DFT results

Calculations on the transition state for diffusion of O into the N-terminated ε-TaN(10-11) surface (the most weakly bound atom of an adsorbed layer of 4.8 O atoms/nm² (4 per cell), with the others left on the surface, between its most stable site on the surface and that up to 2.15 Å deep) with rev-vdW-DF2 (remark: the saddle leads to a state with a displaced host atom; the saddle leads to a state with another adatom moved) yield a Δr_max of the host atoms (due to all O in the cell) of 1.96 angstrom and a lattice distortion energy of the host per cell, induced by all O atoms together of 3.59 eV.

Calculations on the saddle-point configuration for an inward S hop at the Mo(111) surface (1.9 S/nm², most stable surface site ↔ most stable subsurface site at 2.15–4.3 Å depth) with rev-vdW-DF2 (remark: the saddle leads to a state with a displaced host atom) yield a max. host atom displacement of 0.78 angstrom and a host strain energy E_strain of 4.41 eV.

Calculations on C54-TiSi2(131), Si/Ti termination, with F in a subsurface interstitial site (axes a < b < c, the most weakly bound atom of an adsorbed layer of 5.4 F atoms/nm² (4 per cell), with the others left on the surface, most stable site up to 2.15 Å deep) with rev-vdW-DF2 yield a Δr_max of the host atoms (due to all F in the cell) of 1.21 angstrom and a lattice distortion energy of the host per cell, induced by all F atoms together of 2.22 eV.

Calculations on atomic N on the Cu(111) surface (the most weakly bound atom of an adsorbed layer of 9.9 N atoms/nm² (5 per cell), with the others left on the surface, most stable site) with rev-vdW-DF2 (remark: the layer reconstructs the surface, and other reconstructions may be lower; metastable, as a structure with two adatoms bonded lies lower) yield a Δr_max of the host atoms (due to all N in the cell) of 1.43 angstrom and a lattice distortion energy of the host per cell, induced by all N atoms together of 2.71 eV.

With rev-vdW-DF2, we obtain for atomic N on the stepped Ru(10-15) surface (1.0 N atoms/nm², most stable site) a max. host atom displacement of 0.19 angstrom and a host strain energy E_strain of 0.35 eV.